Relaxed structures from a DFT study of an O vacancy near the interface of HfO2 on GaN(0001)

They can include metastable forms and reference structures, such as a clean host or a free molecule. Learned potentials proposed many of the starting structures, and made any amorphous part.

A periodic cell (Ga75H4Hf36N75O72), relaxed in r2SCAN:
262
Lattice="11.4785 0 0 -0.4415 11.47 0 0.3635 -0.1144 23.3649" pbc="T T T"
N 8.914 2.618 0.038
N 6.714 0.431 0.066
N 0.565 1.625 0.132
N 5.768 3.418 0.058
N 2.555 4.008 0.128
N 10.94 4.744 0.133
N 4.872 6.409 0.12
N 10.253 7.884 0.076
N 0.982 10.278 0.103
N 1.84 7.059 0.174
N 7.001 8.65 0.2
N 4.158 9.364 0.203
N 3.646 1.008 0.306
N 7.996 5.659 0.255
N 9.324 10.947 0.299
Ga 4.358 4.596 0.725
Ga 0.548 8.453 0.704
Ga 8.821 9.092 0.702
Ga 2.788 10.618 0.742
Ga 8.476 0.863 0.775
Ga 5.381 1.652 0.83
Ga 10.695 2.933 0.775
Ga 7.54 3.808 0.767
Ga 1.234 5.291 0.798
Ga 9.817 6.128 0.822
Ga 5.837 10.094 0.837
Ga 2.231 2.23 0.883
Ga 6.624 6.875 0.944
Ga 3.55 7.633 0.913
Ga -0.346 11.419 0.96
N 8.459 0.771 2.739
N 7.564 3.823 2.742
N 4.433 4.584 2.719
N 0.502 8.405 2.706
N 8.876 9.145 2.708
N 2.723 10.68 2.739
N 5.366 1.549 2.769
N 2.257 2.263 2.816
N 10.663 3.009 2.761
N 1.34 5.327 2.761
N 9.763 6.111 2.775
N 6.655 6.863 2.845
N 3.57 7.631 2.832
N 5.818 9.983 2.789
N -0.385 11.431 2.859
Ga 6.699 0.284 3.415
Ga 3.601 0.988 3.398
Ga 8.892 2.543 3.401
Ga 5.785 3.339 3.386
Ga 2.682 4.066 3.397
Ga 11.068 4.804 3.405
Ga 8.008 5.593 3.429
Ga 4.88 6.34 3.433
Ga 1.783 7.112 3.402
Ga 10.214 7.904 3.38
Ga 7.127 8.674 3.406
Ga 4.048 9.432 3.403
Ga 0.971 10.154 3.412
Ga 9.302 10.919 3.4
Ga 0.49 1.759 3.453
N 5.794 3.303 5.343
N 10.204 7.881 5.35
N 6.693 0.238 5.36
N 3.595 0.986 5.352
N 0.487 1.757 5.395
N 8.889 2.524 5.367
N 2.693 4.056 5.358
N 11.08 4.811 5.37
N 8 5.586 5.381
N 4.903 6.345 5.375
N 1.802 7.105 5.366
N 7.124 8.642 5.365
N 4.039 9.401 5.357
N 0.943 10.157 5.368
N 9.317 10.921 5.357
Ga 8.455 0.732 6.007
Ga 5.364 1.508 5.974
Ga 2.266 2.261 5.986
Ga 10.648 3.037 6.033
Ga 7.56 3.796 6
Ga 4.462 4.563 5.992
Ga 1.366 5.32 6.013
Ga 9.771 6.099 6.009
Ga 6.667 6.864 6.014
Ga 3.575 7.62 5.997
Ga 0.482 8.378 6.013
Ga 8.883 9.145 6.024
Ga 5.801 9.917 5.996
Ga 2.712 10.667 5.991
Ga 11.084 11.432 5.996
N 5.377 1.48 7.918
N 2.269 2.243 7.936
N 4.469 4.551 7.933
N 5.798 9.896 7.944
N 2.708 10.649 7.937
N 11.525 -0.034 7.954
N 8.462 0.705 7.96
N 10.656 3.031 8.006
N 7.566 3.779 7.956
N 1.371 5.306 7.982
N 9.766 6.086 7.971
N 6.661 6.855 7.977
N 3.577 7.603 7.954
N 0.47 8.367 7.971
N 8.883 9.14 7.985
Ga 3.612 0.966 8.534
Ga 6.691 0.196 8.584
Ga 0.515 1.734 8.601
Ga 8.879 2.483 8.587
Ga 5.78 3.267 8.556
Ga 2.721 4.021 8.572
Ga 11.08 4.83 8.648
Ga 7.995 5.577 8.586
Ga 4.888 6.323 8.614
Ga 1.812 7.105 8.594
Ga 7.115 8.644 8.639
Ga 4.041 9.383 8.591
Ga 0.931 10.162 8.566
Ga 10.183 7.86 8.652
Ga 9.343 10.911 8.651
N 6.707 0.171 10.53
N 3.645 0.942 10.46
N 5.772 3.25 10.488
N 2.75 3.978 10.514
N 7.974 5.561 10.533
N 4.038 9.373 10.541
N 0.927 10.166 10.506
N 0.537 1.738 10.585
N 8.875 2.451 10.557
N 4.86 6.304 10.583
N 1.795 7.1 10.553
N 10.171 7.845 10.619
N 7.108 8.648 10.593
N 9.368 10.908 10.623
N 11.077 4.832 10.659
Ga 7.527 3.757 11.04
Ga 5.402 1.465 11.124
Ga 2.361 2.195 11.113
Ga 10.644 3.009 11.091
Ga 1.452 5.259 11.136
Ga 6.652 6.857 11.13
Ga 0.463 8.404 11.109
Ga 2.707 10.652 11.089
Ga 8.435 0.644 11.208
Ga 3.558 7.617 11.194
Ga 11.573 -0.054 11.265
Ga 4.478 4.5 11.252
Ga 9.679 6.09 11.332
Ga 5.768 9.913 11.281
Ga 8.867 9.129 11.357
O 5.462 1.272 12.936
O 7.507 3.656 12.89
O 2.057 5.314 12.871
H 8.857 9.212 12.908
O 2.604 10.791 12.912
O 2.527 1.986 12.992
O 10.545 2.771 12.966
O 6.441 6.834 12.974
O 0.626 8.55 12.987
O 0.392 0.045 13.138
O 8.331 0.579 13.145
O 4.777 4.24 13.089
O 9.205 6.175 13.127
O 3.429 7.835 13.08
O 5.656 9.906 13.14
Hf 0.697 1.992 13.928
Hf 1.594 6.961 13.852
Hf 3.986 0.771 14.034
Hf 8.768 2.432 13.958
Hf 6.597 5.098 14.104
Hf 5.187 8.039 14.171
Hf 1.15 10.1 14.304
O 11.455 5.933 14.679
O 4.875 6.127 14.74
Hf 6.973 11.03 14.728
Hf 3.701 4.373 14.813
O 1.622 3.54 14.86
O 6.879 8.94 14.984
O 8.669 4.14 15.066
Hf 9.476 6.087 15.055
O 2.792 10.72 15.349
O 2.485 5.969 15.421
O 5.575 0.308 15.505
O 1.224 0.962 15.544
O 3.889 2.281 15.53
O 1.455 8.261 15.491
O 7.725 1.681 15.588
O 5.716 4.03 15.687
O 7.457 6.288 15.667
O 11.222 10.032 15.734
O 8.608 10.673 15.91
O 4.216 8.479 16.041
Hf 0.782 4.804 16.23
O 9.699 7.781 16.338
Hf 11.04 0.244 16.68
Hf 5.922 2.162 16.731
Hf 7.884 8.824 16.678
O 10.157 4.979 16.827
Hf 4.165 10.413 16.837
Hf 9.276 3.049 16.919
Hf 2.947 7.185 17.004
Hf 2.399 2.106 17.098
O 2.651 4.219 17.063
O 6.261 10.167 17.095
O 0.271 3.131 17.244
Hf 0.016 8.552 17.161
O 4.587 5.895 17.32
Hf 6.592 5.53 17.436
O 7.39 3.486 17.505
O 0.725 6.474 17.463
O 3.565 0.477 17.797
O 2.027 8.894 17.899
O 1.021 0.9 18.036
O 9.87 1.416 17.98
O 6.799 7.548 17.964
O 10.659 10.189 18.148
O 4.37 2.749 18.201
O 6.15 0.894 18.351
Hf 10.381 5.764 18.742
O 8.426 5.896 18.657
O 8.222 9.531 18.672
Hf 3.747 4.675 18.799
O 4.448 9.827 18.824
O 2.979 6.659 19.076
O 10.625 7.732 19.103
Hf 6.416 10.536 19.123
Hf 11.546 2.282 19.199
O 1.986 3.217 19.335
O 5.789 4.84 19.258
O 10.162 3.827 19.402
Hf 4.366 1.048 19.664
Hf 2.868 8.937 19.734
Hf 7.873 7.591 19.759
Hf 9.697 10.471 19.903
O 8.393 0.16 20.378
O 11.336 0.614 20.405
O 2.46 10.729 20.448
O 6.468 8.941 20.476
O 5.57 2.458 20.733
O 5.775 0.01 20.752
O 9.962 5.964 20.942
O 1.426 7.972 20.914
O 3.829 4.697 20.963
O 9.09 8.731 20.966
O 2.845 1.581 21.143
O 1.216 5.273 21.06
O 4.052 7.928 21.073
O 7.958 3.453 21.183
Hf 6.123 4.372 21.16
O 6.867 6.443 21.175
O 11.219 9.862 21.181
O 11.575 2.904 21.254
Hf 10.905 7.828 21.277
Hf 7.15 1.306 21.473
Hf 2.049 3.437 21.468
Hf 2.674 6.47 21.487
Hf 1.438 -0.037 21.597
Hf 9.967 4.011 21.572
Hf 5.774 8.039 22.083
H 8.241 5.782 22.631
H 3.979 0.996 22.655
H 9.774 10.853 22.651

A periodic cell (Ga75H4Hf36N75O72), relaxed in r2SCAN:
262
Lattice="11.4785 0 0 -0.4415 11.47 0 0.3635 -0.1144 23.3649" pbc="T T T"
N 6.722 0.416 0.075
N 8.948 2.601 0.074
N 5.776 3.374 0.079
N 2.566 3.974 0.112
N 10.982 4.725 0.141
N 4.896 6.374 0.112
N 1.839 7.023 0.134
N 10.255 7.87 0.089
N 1 10.252 0.104
N 0.573 1.591 0.17
N 7.005 8.631 0.201
N 4.169 9.342 0.206
N 8.015 5.633 0.264
N 9.333 10.925 0.319
N 3.671 0.975 0.361
Ga 4.37 4.565 0.721
Ga 0.56 8.428 0.696
Ga 8.823 9.074 0.717
Ga 8.486 0.844 0.778
Ga 10.733 2.913 0.809
Ga 7.546 3.785 0.777
Ga 1.263 5.262 0.799
Ga 9.84 6.107 0.822
Ga 5.844 10.074 0.837
Ga 2.802 10.592 0.76
Ga 5.396 1.623 0.867
Ga 2.249 2.199 0.893
Ga 6.635 6.856 0.94
Ga 3.558 7.602 0.883
Ga -0.332 11.387 0.978
N 8.474 0.76 2.747
N 4.447 4.572 2.72
N 0.518 8.391 2.703
N 8.888 9.133 2.72
N 5.384 1.537 2.8
N 2.273 2.255 2.829
N 10.682 3.001 2.783
N 7.58 3.813 2.751
N 1.361 5.316 2.763
N 9.782 6.1 2.778
N 6.67 6.853 2.845
N 3.582 7.618 2.813
N 5.831 9.973 2.793
N 2.734 10.664 2.755
N -0.37 11.414 2.877
Ga 6.718 0.27 3.425
Ga 3.614 0.976 3.405
Ga 8.907 2.533 3.407
Ga 5.801 3.332 3.393
Ga 2.699 4.057 3.404
Ga 11.088 4.799 3.411
Ga 8.025 5.586 3.428
Ga 4.892 6.332 3.427
Ga 1.801 7.103 3.398
Ga 10.23 7.893 3.381
Ga 7.137 8.663 3.408
Ga 4.062 9.415 3.401
Ga 0.986 10.137 3.422
Ga 9.314 10.91 3.408
Ga 0.508 1.746 3.462
N 5.812 3.308 5.349
N 6.71 0.236 5.369
N 3.608 0.987 5.358
N 0.503 1.759 5.403
N 8.907 2.525 5.373
N 2.71 4.061 5.366
N 11.097 4.814 5.377
N 8.019 5.591 5.381
N 4.916 6.352 5.374
N 1.818 7.109 5.365
N 10.222 7.883 5.355
N 7.138 8.646 5.367
N 4.053 9.402 5.361
N 0.958 10.156 5.38
N 9.332 10.924 5.366
Ga 8.47 0.736 6.016
Ga 5.379 1.509 5.969
Ga 2.281 2.265 5.986
Ga 10.666 3.04 6.037
Ga 7.582 3.802 5.997
Ga 4.481 4.57 5.991
Ga 1.381 5.329 6.012
Ga 9.787 6.103 6.014
Ga 6.685 6.869 6.008
Ga 3.587 7.625 6
Ga 0.499 8.379 6.02
Ga 8.898 9.148 6.023
Ga 5.815 9.918 6
Ga 2.728 10.671 5.996
Ga 11.1 11.435 6.001
N 5.392 1.492 7.91
N 2.285 2.266 7.934
N 4.495 4.569 7.935
N 2.723 10.673 7.944
N 11.542 -0.017 7.958
N 8.475 0.723 7.971
N 10.678 3.045 8.012
N 7.593 3.795 7.951
N 1.384 5.329 7.983
N 9.784 6.099 7.981
N 6.681 6.873 7.97
N 3.583 7.622 7.964
N 0.491 8.379 7.981
N 8.899 9.154 7.984
N 5.81 9.91 7.951
Ga 3.627 0.996 8.537
Ga 5.813 3.272 8.536
Ga 6.699 0.215 8.589
Ga 0.537 1.751 8.607
Ga 8.901 2.502 8.593
Ga 2.736 4.046 8.551
Ga 8.007 5.593 8.586
Ga 4.912 6.353 8.598
Ga 1.823 7.117 8.614
Ga 7.132 8.66 8.639
Ga 4.051 9.406 8.595
Ga 0.946 10.18 8.567
Ga 9.358 10.926 8.646
Ga 11.099 4.842 8.653
Ga 10.2 7.879 8.653
N 6.709 0.201 10.535
N 3.655 1.001 10.461
N 5.82 3.252 10.461
N 2.775 4.034 10.489
N 7.983 5.587 10.534
N 0.941 10.193 10.503
N 0.57 1.766 10.591
N 8.903 2.482 10.566
N 4.885 6.354 10.566
N 1.802 7.112 10.6
N 10.188 7.878 10.614
N 7.121 8.678 10.593
N 4.036 9.412 10.551
N 9.382 10.933 10.613
N 11.108 4.851 10.676
Ga 2.386 2.263 11.124
Ga 10.674 3.024 11.114
Ga 7.554 3.783 11.054
Ga 4.538 4.528 11.132
Ga 0.47 8.445 11.128
Ga 2.714 10.712 11.084
Ga 8.448 0.671 11.184
Ga 5.406 1.49 11.165
Ga 1.479 5.272 11.151
Ga 6.673 6.893 11.15
Ga 3.572 7.654 11.194
Ga 11.583 -0.028 11.259
Ga 9.699 6.118 11.31
Ga 5.776 9.94 11.272
Ga 8.881 9.158 11.356
O 7.524 3.691 12.915
H 8.856 9.251 12.907
O 2.511 11.018 12.867
O 5.389 1.28 12.969
O 2.551 2.376 13.018
O 10.594 2.779 12.984
O 4.837 4.236 12.956
O 2.096 5.258 12.956
O 6.411 6.903 12.991
O 0.626 8.627 13.001
O 0.342 0.077 13.131
O 8.312 0.618 13.106
O 9.219 6.238 13.079
O 3.39 7.871 13.079
O 5.635 9.935 13.13
Hf 8.793 2.473 13.944
Hf 1.54 7.04 13.885
Hf 0.739 1.927 13.95
Hf 6.492 5.112 14.096
Hf 3.936 0.814 14.163
Hf 5.134 8.037 14.189
Hf 1.234 10.192 14.345
Hf 3.398 4.357 14.363
O 4.725 6.044 14.624
Hf 6.879 11.08 14.624
O 11.433 5.979 14.653
Hf 9.428 6.212 15.017
O 6.813 9.01 14.969
O 8.853 4.142 15.075
O 1.898 0.81 15.154
O 1.501 3.403 15.187
O 3.089 10.437 15.17
O 2.423 5.917 15.421
O 5.567 0.374 15.549
O 7.732 1.703 15.524
O 4.001 2.521 15.458
O 1.452 8.277 15.476
O 7.428 6.375 15.604
O 6.013 4.108 15.769
O -0.141 10.173 15.807
O 8.546 10.725 15.865
O 4.293 8.373 16.124
O 9.696 7.958 16.228
Hf 0.694 4.935 16.299
Hf 10.684 0.17 16.667
Hf 5.99 2.224 16.7
Hf 7.81 8.809 16.657
O 9.998 5.287 16.827
Hf 9.33 3.199 16.94
Hf 4.196 10.383 16.86
Hf 2.519 2.198 17.021
Hf 2.97 7.124 17.007
O 6.243 10.156 17.134
Hf 0.002 8.591 17.183
O 2.427 4.327 17.341
O 4.628 5.844 17.308
Hf 6.647 5.466 17.424
O 0.82 1.236 17.524
O 0.741 6.59 17.483
O 7.48 3.453 17.603
O 3.536 0.501 17.711
O 11.369 3.665 17.655
O 6.862 7.506 17.935
O 2.057 8.906 17.867
O 9.796 1.468 17.99
O 4.416 2.816 18.109
O 10.641 10.226 18.19
O 6.106 0.903 18.34
O 8.213 9.56 18.659
Hf 3.801 4.713 18.804
Hf 10.418 5.615 18.846
O 8.437 5.808 18.779
O 4.434 9.826 18.852
O 3.057 6.712 19.074
O 10.483 7.655 19.103
Hf 11.519 2.274 19.188
Hf 6.391 10.557 19.157
O 2.109 2.748 19.331
O 5.845 4.861 19.258
Hf 4.325 1.131 19.622
O 10.035 3.717 19.637
Hf 7.918 7.572 19.719
Hf 2.859 8.924 19.718
Hf 9.651 10.473 19.95
O 11.404 0.569 20.303
O 8.368 0.17 20.417
O 6.454 8.922 20.447
O 2.359 10.725 20.356
O 5.717 0.05 20.74
O 5.541 2.498 20.692
O 1.338 5.132 20.74
O 1.363 7.907 20.856
O 3.883 4.691 20.959
O 9.051 8.735 20.991
O 10.047 5.908 21.051
O 4.011 7.912 21.117
Hf 6.136 4.405 21.166
O 6.897 6.452 21.176
O 11.172 9.865 21.238
O 2.949 1.493 21.326
O 11.647 2.86 21.287
O 7.917 3.418 21.27
Hf 10.853 7.826 21.291
Hf 2.114 3.345 21.44
Hf 2.637 6.434 21.424
Hf 7.093 1.334 21.49
Hf 1.444 -0.054 21.61
Hf 9.969 3.932 21.666
Hf 5.785 8.022 22.06
H 8.27 5.759 22.638
H 3.987 0.966 22.708
H 9.799 10.813 22.672

A periodic cell (Ga75H4Hf36N75O72, charge +1, net moment 1 μB), relaxed in r2SCAN:
262
Lattice="11.4785 0 0 -0.4415 11.47 0 0.3635 -0.1144 23.3649" pbc="T T T"
N 8.935 2.615 0.042
N 6.708 0.431 0.07
N 0.567 1.615 0.141
N 5.773 3.389 0.053
N 2.552 3.989 0.107
N 10.97 4.729 0.108
N 4.874 6.397 0.126
N 1.821 7.032 0.149
N 10.242 7.881 0.098
N 0.988 10.265 0.101
N 6.995 8.651 0.206
N 4.15 9.356 0.213
N 7.999 5.651 0.262
N 9.32 10.94 0.32
N 3.659 0.991 0.358
Ga 4.364 4.578 0.717
Ga 0.545 8.442 0.709
Ga 8.811 9.09 0.729
Ga 8.474 0.86 0.773
Ga 10.714 2.927 0.794
Ga 7.543 3.801 0.766
Ga 1.244 5.268 0.806
Ga 9.828 6.108 0.812
Ga 5.833 10.095 0.846
Ga 2.786 10.61 0.768
Ga 5.385 1.639 0.863
Ga 2.237 2.211 0.895
Ga 6.627 6.871 0.944
Ga 3.536 7.613 0.906
Ga -0.344 11.41 0.968
N 8.463 0.775 2.741
N 7.57 3.824 2.741
N 4.437 4.582 2.714
N 0.505 8.404 2.708
N 8.877 9.147 2.725
N 5.373 1.552 2.796
N 2.26 2.267 2.827
N 10.669 3.013 2.77
N 1.346 5.326 2.764
N 9.773 6.107 2.77
N 6.66 6.866 2.847
N 3.568 7.63 2.826
N 5.818 9.986 2.796
N 2.721 10.678 2.757
N -0.38 11.431 2.867
Ga 6.708 0.285 3.425
Ga 3.603 0.99 3.405
Ga 8.896 2.545 3.405
Ga 5.794 3.345 3.39
Ga 2.689 4.068 3.403
Ga 11.074 4.807 3.413
Ga 8.016 5.596 3.426
Ga 4.883 6.343 3.428
Ga 1.785 7.114 3.405
Ga 10.217 7.901 3.382
Ga 7.126 8.676 3.412
Ga 4.05 9.43 3.407
Ga 0.971 10.153 3.424
Ga 9.305 10.925 3.407
Ga 0.493 1.761 3.46
N 5.805 3.32 5.347
N 6.703 0.249 5.369
N 3.599 0.999 5.358
N 0.49 1.77 5.403
N 8.897 2.536 5.373
N 2.7 4.072 5.365
N 11.083 4.822 5.379
N 8.01 5.601 5.381
N 4.907 6.363 5.374
N 1.805 7.119 5.368
N 10.21 7.89 5.356
N 7.129 8.657 5.37
N 4.043 9.413 5.362
N 0.945 10.168 5.38
N 9.322 10.936 5.367
Ga 11.531 -0.024 6.003
Ga 8.461 0.748 6.017
Ga 5.372 1.521 5.965
Ga 2.269 2.276 5.982
Ga 10.653 3.049 6.042
Ga 7.574 3.813 6
Ga 4.473 4.581 5.986
Ga 1.367 5.338 6.011
Ga 9.776 6.112 6.018
Ga 6.676 6.879 6.007
Ga 3.576 7.636 5.997
Ga 0.486 8.389 6.02
Ga 8.89 9.158 6.024
Ga 5.806 9.93 5.999
Ga 2.717 10.681 5.992
N 5.388 1.503 7.907
N 2.273 2.273 7.934
N 4.488 4.58 7.93
N 5.802 9.922 7.95
N 2.713 10.677 7.94
N 11.533 -0.008 7.964
N 8.468 0.735 7.978
N 10.665 3.051 8.025
N 7.588 3.806 7.959
N 1.368 5.337 7.984
N 9.774 6.106 7.989
N 6.675 6.885 7.972
N 3.573 7.633 7.962
N 0.477 8.387 7.982
N 8.893 9.162 7.988
Ga 3.622 1 8.517
Ga 5.805 3.284 8.529
Ga 2.726 4.059 8.533
Ga 6.692 0.223 8.586
Ga 0.526 1.758 8.609
Ga 8.89 2.511 8.606
Ga 7.998 5.606 8.592
Ga 4.902 6.365 8.588
Ga 1.812 7.126 8.607
Ga 7.124 8.675 8.635
Ga 4.045 9.415 8.591
Ga 0.939 10.184 8.564
Ga 9.349 10.934 8.648
Ga 11.086 4.848 8.661
Ga 10.19 7.885 8.661
N 3.656 1 10.441
N 6.704 0.209 10.537
N 5.812 3.269 10.459
N 2.765 4.046 10.471
N 7.971 5.603 10.55
N 0.938 10.191 10.503
N 0.564 1.768 10.611
N 8.887 2.491 10.6
N 4.875 6.367 10.557
N 1.792 7.116 10.596
N 10.178 7.878 10.63
N 7.114 8.697 10.592
N 4.036 9.421 10.551
N 9.373 10.938 10.62
N 11.093 4.849 10.696
Ga 5.4 1.503 11.142
Ga 2.395 2.269 11.071
Ga 10.665 3.023 11.135
Ga 7.538 3.803 11.055
Ga 4.522 4.544 11.112
Ga 1.468 5.278 11.138
Ga 6.656 6.918 11.137
Ga 0.464 8.445 11.133
Ga 2.71 10.717 11.073
Ga 8.438 0.666 11.196
Ga 3.56 7.663 11.183
Ga 11.578 -0.04 11.255
Ga 9.687 6.123 11.337
Ga 5.769 9.953 11.28
Ga 8.872 9.163 11.363
O 5.399 1.337 12.949
O 7.501 3.731 12.949
O 4.814 4.277 12.941
O 2.091 5.25 12.941
H 8.842 9.248 12.914
O 2.537 11.025 12.862
O 2.599 2.362 12.973
O 10.577 2.707 13.019
O 6.388 6.971 12.983
O 0.63 8.616 13.011
O 0.361 0.035 13.127
O 8.3 0.605 13.133
O 9.205 6.188 13.119
O 3.374 7.888 13.068
O 5.635 9.965 13.152
Hf 0.828 1.903 13.85
Hf 8.73 2.499 13.895
Hf 1.542 7.019 13.882
Hf 3.978 0.825 14.144
Hf 6.42 5.191 14.063
Hf 5.104 8.101 14.179
Hf 1.273 10.173 14.333
Hf 3.375 4.347 14.354
O 4.707 6.091 14.631
O 11.449 5.972 14.675
Hf 6.927 11.049 14.674
O 6.838 8.977 14.976
O 1.899 0.808 15.136
O 1.497 3.399 15.105
O 9.178 4.008 15.122
Hf 9.464 6.14 15.052
O 3.137 10.452 15.155
O 2.419 5.879 15.419
O 5.621 0.434 15.528
O 3.982 2.525 15.454
O 1.525 8.25 15.476
O 7.872 1.744 15.605
O 7.473 6.277 15.599
O 6.043 4.092 15.72
O -0.103 10.104 15.796
O 8.597 10.682 15.859
O 4.314 8.397 16.134
Hf 0.687 4.879 16.309
O 9.702 7.897 16.26
Hf 10.758 0.065 16.723
Hf 5.967 2.254 16.703
Hf 7.842 8.8 16.664
O 10.039 5.23 16.939
Hf 4.232 10.415 16.851
Hf 2.478 2.181 17.012
Hf 9.296 3.14 17.032
Hf 2.982 7.13 16.968
O 6.277 10.206 17.094
Hf 0.038 8.54 17.199
O 2.401 4.304 17.347
O 4.608 5.806 17.267
O 11.439 3.334 17.356
Hf 6.614 5.48 17.416
O 0.741 6.552 17.48
O 0.883 1.04 17.57
O 7.455 3.506 17.644
O 3.571 0.527 17.683
O 6.81 7.524 17.897
O 2.039 8.893 17.872
O 9.789 1.38 17.986
O 4.43 2.845 18.088
O 10.607 10.168 18.187
O 6.115 0.924 18.332
O 8.179 9.557 18.671
Hf 3.772 4.73 18.809
O 8.42 5.902 18.814
O 4.438 9.826 18.824
Hf 10.389 5.745 18.873
O 3.074 6.725 19.036
Hf 11.55 2.231 19.133
O 10.606 7.732 19.12
Hf 6.376 10.59 19.15
O 2.121 2.691 19.286
O 5.82 4.917 19.263
O 10.1 3.745 19.463
Hf 4.317 1.178 19.608
Hf 7.793 7.617 19.744
Hf 2.867 8.908 19.708
Hf 9.627 10.464 19.959
O 11.402 0.549 20.273
O 8.358 0.168 20.426
O 2.346 10.7 20.355
O 6.392 8.969 20.477
O 5.702 0.08 20.724
O 5.546 2.521 20.668
O 1.391 5.108 20.699
O 1.371 7.897 20.876
O 3.893 4.676 20.969
O 10.091 5.897 21.043
O 9.03 8.701 20.965
O 4.002 7.888 21.112
O 11.629 2.856 21.215
O 7.935 3.434 21.21
Hf 6.125 4.424 21.159
O 6.854 6.477 21.201
O 2.949 1.499 21.308
Hf 10.857 7.845 21.314
O 11.134 9.874 21.269
Hf 7.082 1.35 21.489
Hf 2.103 3.339 21.46
Hf 2.638 6.432 21.46
Hf 1.444 -0.063 21.601
Hf 9.971 3.919 21.593
Hf 5.745 8.051 22.107
H 8.261 5.769 22.635
H 3.977 0.975 22.705
H 9.787 10.824 22.673
